{"compound": "hexagonal V6SnGe", "space_group": "P-6m2, No. 187", "method": "PBEsol", "lattice constant a [Å]": 5.448, "lattice constant c [Å]": 4.399, "density [g/cm³]": 7.300, "mean distance to the nearest neighbour [Å]": 2.591}
{"compound": "Mg2RuO4", "space_group": "Cmce", "method": "revPBE", "magnetic moment [μB per atom]": 0.28}
{"compound": "Pt2Si", "space_group": "I4/mmm", "system": "+0.5% biaxial strain in the (001) plane", "method": "PBEsol+SOC", "density of states within about 0.2 eV of the Fermi level [states/eV per atom]": 0.276, "mean Fermi velocity [10⁵ m/s]": 8.938}
{"compound": "low-temperature Li3AsO4", "system": "(001)-plane biaxial strain: +1.5%", "method": "r²SCAN+D4", "theoretical band gap [eV]": 4.70}